At the r2SCAN level, Ni2PtAl (I-4m2) shows a states at the Fermi level of 1.16 per eV per atom.
At the r2SCAN level, trigonal LiNbSeS (P$\bar{3}$m1) shows an electron effective mass of 0.65 m_e.
According to r2SCAN, orthorhombic Zr$_5$Mn intermetallic (Cmmm) has a permittivity at 633 nm (ε1) of 2.2 and a permittivity at 633 nm (ε2) of 27.
At the r2SCAN level, CaCo2Ga (P63/mmc) shows a largest spin moment within a sphere of 1.65 μB, a mean spin splitting in the top 1 eV of filled states of 0.012 eV, a mean spin splitting in the bottom 1 eV of empty states of 0.010 eV, a largest spin polarisation of a current of 0.0 % and a best other order less best altermagnet of 0.5 meV per magnetic atom.
According to r2SCAN, cubic Tl$_2$CeUO$_6$ (thallium cerium uranium oxide) (Fm$\bar{3}$m) has an energy above hull of 53 meV/atom, a cohesive energy of 5.72 eV/atom, a density of 8.90 g/cm³ and a formation energy with spin-orbit coupling of -2.645 eV/atom.
In the lab, RhAs2 (P21/c) shows an optical gap of 1.15 eV (300 K, direct). According to r2SCAN + spin-orbit coupling, monoclinic rhodium diarsenide (P2$_1$/c) has a r2SCAN gap with the coupling of 0.39 eV.
At the r2SCAN level, Sr5Ca4 (I4/mmm) shows a volume of 50.3 Å³/atom.
According to r2SCAN, rhombohedral Mg$_{16}$Al$_{12}$Ge (magnesium aluminum germanide) (R3m) has a plasma frequency of 3.77 eV, a rms Fermi velocity of 5.72 ×10⁵ m/s, a resistivity times mean free path of 22.2 ×10⁻¹⁶ Ω m², a lowest plasma frequency of 3.64 eV, a highest plasma frequency of 3.84 eV and a resistivity times mean free path along best axis of 21.7 ×10⁻¹⁶ Ω m².
According to r2SCAN, orthorhombic Zr$_2$Ir$_3$Ga$_9$ intermetallic (Cmcm) has an electrons per atom (filled shells, Zr 4d) of 3.1, a band centre from the Fermi level (filled shells, Zr 4d) of -2.92 eV, an electrons per atom (filled shells, Ir 5d) of 8.1, a band centre from the Fermi level (filled shells, Ir 5d) of -3.80 eV, an electrons per atom (filled shells, Ga 4s) of 1.0 and a band centre from the Fermi level (filled shells, Ga 4s) of -7.73 eV.
At the r2SCAN+rVV10 level, orthorhombic Ba$_2$AlCrTe$_5$ (barium aluminum chromium telluride) (Cmc2$_1$) shows a band centre from the valence band top (filled shells, Te 5s) of -10.65 eV, an electrons per atom (filled shells, Te 5p) of 4.8 and a band centre from the valence band top (filled shells, Te 5p) of -2.16 eV.
At the r2SCAN level, hexagonal barium chlorovanadate (P6$_3$/m) shows a mean Bader basin volume (Ba) of 24.4 Å³, a mean Bader basin volume (V) of 7.6 Å³, a mean Bader basin volume (O) of 16.8 Å³ and a mean Bader basin volume (Cl) of 29.8 Å³.
According to r2SCAN, Sr2Ag3AuAl4 (P-4m2) has a field gradient Vzz (Sr) of 1.20 ×10²¹ V/m², a field gradient's asymmetry (Sr) of 0.10, a quadrupole coupling size (Sr) of 8.85 MHz and a highest NQR line (Sr) of 1.47 MHz.